Computed values

crystal; space group; theory; epitaxial strain on 4H-SiC(0001) at the optimal symmetry-conserving lattice match [%]; minimum matching area on 4H-SiC(0001) within 2% lattice mismatch [Å²]; epitaxial strain on 4H-SiC(0001) at the optimal symmetry-conserving simple lattice match [%]; ε_misfit on 4H-SiC(0001) (best simple lattice match) [%]
beta-tridymite SiO2; P63/mmc; DFT-r2SCAN; 1.8; 25; 1.8; 1.8
CsNb2O8Rb2Y; P-3m1; DFT-r2SCAN; 1.1; 33; 1.1; 1.1